- 2H delafossite CuO2Y, (10-10) slab, CuO2 termination above 2 Y, from the bulk band edges: DFT-HSE06 IP 5.8 eV